* tetragonal Nb9Ni4Ge (niobium nickel germanide) (space group I4/mcm), (100) surface, Nb-terminated, with Nb and 2 Ni beneath: r2SCAN work function 3.31 eV
* Zr6FeGa2 (space group P-62m), (10-10) surface, ending in Zr over Ga: r2SCAN work function 3.74 eV
* monoclinic CoAlSi (cobalt aluminum silicide) (space group P21/m), (001) surface, Al-terminated, with CoSi beneath: r2SCAN work function 3.89 eV
* fluorite-type CoSi2(100) surface (space group Fm-3m), Co-terminated, with 2 Si beneath: r2SCAN work function 3.86 eV [measured: CoSi2 (Fm-3m): work function 4.4 eV (approximate mid-value of reported values)]
* BaVN2 (space group Cmce), (021) surface, ending in VN2 over BaV: r2SCAN work function 2.89 eV
* hexagonal intermetallic ZrCoSn(10-10) surface (space group P-62m), terminated by half a layer of ZrCoSn, with Sn beneath: r2SCAN work function 4.01 eV
* Ni2MnGa (space group I4/mmm), (112) surface, ending in Ni2MnGa over Ni2MnGa: r2SCAN work function 4.69 eV
* tetragonal ZrFe2Si2 (zirconium iron silicide) (space group I4/mmm), (103) surface, Fe-terminated, with Si beneath: r2SCAN work function 4.26 eV